Calculated properties

Q: What does r2SCAN+rVV10 give for wurtzite Al0.67Sc0.33N(0001) grown on Pt(111) and capped with Pd(111), under short-circuit conditions (8 cation planes thick, ordered alloy with zigzag chains of the rarer cation, fcc Pt and fcc Pd strained to fit the film, abrupt single-domain model, polarized away from the top interface, at the interface that the polarization points away from) (remark: not checked against measurements)?
A: The interfacial Al–Pd contact density (Al in the film, Pd in the electrode) is 21.7 per nm², the length of the shortest contact between aluminum in the film and palladium in the electrode is 2.97 angstrom and the mean interfacial bond length between film Al and electrode Pd is 3.00 angstrom.